Computed values

BaPd2Al (space group Pmmn), (100) surface, 4.3 Å film; PBEsol; surface energy σ 1.0 J m-2
Hf5S8 (space group R-3m), Br substituting for S (3-fold site), 1 in 16; MS-PBEl (remark: doubtful: it includes the strain energy of another functional's geometry); energy of substitution 0.8 eV
TiWMoAl (110) surface (space group F-43m, No. 216), 8.8-Å-thick slab; HSE06; calculated E_gap 0.0 eV
Ba3SrSb4H4 (space group P1, No. 1); LDA (remark: doubtful: it includes the strain energy of another functional's geometry); E_f -0.8 eV/atom
AgGa2AsSe2 (100) surface (space group I-4m2, No. 119), 6.0-Å-thick slab; vdW-DF3-opt2; workfunction 4.9 eV
ZrFeOs2B2 (space group Cmmm, No. 65); HSE06 (remark: doubtful: it includes the strain energy of another functional's geometry); E_f -0.4 eV/atom
Fe2Co2PtNi (space group P-3m1), (10-10) surface, 10.5 Å film; r2SCAN (remark: doubtful: it includes the strain energy of another functional's geometry); surface energy σ 2.2 J m-2
LaIr2Ge2 (space group P4/nmm); HSE06; electronic DOS in a window of about ±0.4 eV centered on the Fermi energy 0.419 states/eV per atom
4H-carborundum, P incorporated on the C sublattice (P_C) (site 2 of 2), sublattice concentration 1/16; r2SCAN; a-axis length 3.114 angstrom; c-axis length 10.21 angstrom; average distance from the dopant site to its 4 nearest neighbors 2.169 angstrom; per-atom volume change ΔV/V0 3.845 %
HfSc5Au8 (space group Cmmm, No. 65); PBEsol; E_f -0.7 eV/atom
HfTiBi (space group Pnma); PBEsol; bulk modulus B 113 GPa
Ti4Cu3O12 (space group Im-3, No. 204); HSE06; electronic DOS in a window of about ±0.4 eV centered on the Fermi energy 0.270 states/eV per atom
HgTeSe2, two-dimensional crystal; LDA; ionisation energy 5.6 eV
CdZn7Te8 (space group Cm, No. 8), Cu incorporated on the Zn sublattice (Cu_Zn) (site 6 of 7), sublattice concentration 1/21; optPBE-vdW (remark: doubtful: it includes the strain energy of another functional's geometry); energy of substitution 1.1 eV
Cd2CoAs2O8 (space group P-1, No. 2); r2SCAN (remark: doubtful: it includes the strain energy of another functional's geometry); E_f -1.4 eV/atom
Ag3Te (space group C2/m, No. 12), neutral vacant Te site (Va_Te), periodic cell with 32 atoms; HSE06; electronic DOS in a window of about ±0.4 eV centered on the Fermi energy 0.150 states/eV per atom
Ni5GeAs2, slab cut parallel to the (001) plane, thickness: approx. 11 Å, indexing: ordered cell, substitution: Sb for outermost As; PBEsol; avg. NN distance rNN 2.388 angstrom; vertical distance between the top and bottom atoms 10.78 angstrom; nearest-neighbour distance from a substitution site to the rest of the slab 2.580 angstrom
In7GaPAs7 (space group P1, No. 1), neutral vacant As site (Va_As) (site 3 of 7), periodic cell with 32 atoms; TASK; calculated HOMO-LUMO gap 0.000 eV
strontium tellurate (010) surface (space group P2/c, No. 13), 6.0-Å-thick slab; HISS; electron affinity (EA) 2.4 eV
ScCoBN (space group P4/nmm, No. 129); PET-OMat-S (machine-learned potential); second-order elastic constant C44 119.7 GPa; Poisson's ratio from the Hill-averaged bulk and shear moduli 0.269; speed of sound (longitudinal, polycrystalline) 8.248 km/s; transverse sound velocity vt of the polycrystalline aggregate 4.639 km/s; Debye temperature derived from elastic moduli 711.2 K
Ra2LaOsO6 (space group Fm-3m, No. 225); r2SCAN (remark: not the ground state); calculated E_gap 0.7 eV
Sn4PtS2Se8 (space group P3m1, No. 156), neutral antisite Sn on the S sublattice (Sn_S) (next to 3 Pt), periodic cell with 45 atoms; SCAN0 (remark: doubtful); calculated max. energy gap near EF 0.569 eV; calculated HOMO-LUMO gap 0.569 eV
Y4Se3S (space group Pm-3m), Bi substituting for Y (next to 6 Se), 1 in 16; PBEsol (remark: doubtful: the average over energy may be far from the value at the Fermi level itself, and can even change the other way); electronic DOS in a window of about ±0.4 eV centered on the Fermi energy 0.493 states/eV per atom
Fe6Ge2P (10-10) surface (space group P-62m, No. 189), 5.5-Å-thick slab; PBEsol; net magnetization 1.4 Bohr magnetons per atom
Sc3Te2Se2 (space group C2/m), (110) surface, 11.1 Å film; HSE06; workfunction 4.0 eV
Mg14YSn (space group Amm2, No. 38), Ag incorporated on the Mg sublattice (Ag_Mg) (site 4 of 7), sublattice concentration 1/42; r2SCAN+D3(BJ)-ATM; energy of substitution -0.3 eV
Sr2AlO4 (001) surface (space group I4/mmm, No. 139), 18.7-Å-thick slab; HISS; calculated E_gap 0.0 eV
Ca2ZrSnP4 (space group P2/m, No. 10); HSE06; calculated E_gap 0.0 eV
Rb2Ag2SeTe (space group P-6m2, No. 187), neutral antisite Ag on the Te sublattice (Ag_Te), periodic cell with 24 atoms; r2SCAN0 (remark: doubtful); calculated max. energy gap near EF 1.292 eV
Na2TlAs (010) surface (space group P21/m, No. 11), 9.1-Å-thick slab; r2SCAN+D4; ionisation energy 3.3 eV
WTiO4 (110) surface (space group Pmc21, No. 26), 3.6-Å-thick slab; LDA (remark: doubtful: it includes the strain energy of another functional's geometry); surface energy σ 0.7 J m-2
Zr3Co2PdAl3 (space group P-62m), (10-10) surface, 6.0 Å film; r2SCAN; workfunction 3.6 eV